DFT results

1. an isolated pair of neutral Be and Kr atoms, lowest electronic state found, head-on collision, by centre-of-mass energy: scalar-relativistic r²SCAN (remark: not checked against measurements) distance of closest approach (at 1000 eV) 0.3338 Å, distance of closest approach (at 3000 eV) 0.1957 Å
2. an isolated pair of neutral P and Cd atoms, lowest electronic state found, head-on collision, by centre-of-mass energy: scalar-relativistic MP2 (remark: not checked against measurements) distance of closest approach (at 3000 eV) 0.3749 Å
3. an isolated pair of neutral Cd and W atoms, lowest electronic state found, head-on collision, by centre-of-mass energy: scalar-relativistic CCSD(T) (remark: not checked against measurements; lacks spin-orbit coupling, which matters here) distance of closest approach (at 1 eV) 2.254 Å, distance of closest approach (at 3 eV) 2.074 Å, distance of closest approach (at 10 eV) 1.808 Å, distance of closest approach (at 30 eV) 1.526 Å, distance of closest approach (at 100 eV) 1.222 Å
4. an isolated pair of neutral B atoms, lowest electronic state found, head-on collision, by centre-of-mass energy: scalar-relativistic PBE0 (remark: not checked against measurements) distance of closest approach (at 1000 eV) 0.1622 Å, distance of closest approach (at 3000 eV) 0.0777 Å
5. an isolated pair of neutral Cl and Sr atoms, lowest electronic state found, head-on collision, by centre-of-mass energy: scalar-relativistic LDA (remark: not checked against measurements) distance of closest approach (at 1000 eV) 0.535 Å, distance of closest approach (at 3000 eV) 0.3613 Å
6. free pair of neutral ruthenium and thallium atoms, lowest-energy electronic solution found, head-on encounter, energy as ECM: scalar-relativistic ωB97M-V (remark: not checked against measurements; lacks spin-orbit coupling, which matters here) distance of closest approach (at 1 eV) 2.088 Å, distance of closest approach (at 3 eV) 1.974 Å, distance of closest approach (at 10 eV) 1.771 Å, distance of closest approach (at 30 eV) 1.534 Å, distance of closest approach (at 100 eV) 1.248 Å
7. free pair of neutral germanium and krypton atoms, lowest-energy electronic solution found, head-on encounter, energy as ECM: scalar-relativistic r²SCAN (remark: not checked against measurements) distance of closest approach (at 1000 eV) 0.609 Å, distance of closest approach (at 3000 eV) 0.423 Å
8. free pair of neutral boron and copper atoms, lowest-energy electronic solution found, head-on encounter, energy as ECM: scalar-relativistic PBE0 (remark: not checked against measurements) distance of closest approach (at 1000 eV) 0.3218 Å, distance of closest approach (at 3000 eV) 0.1982 Å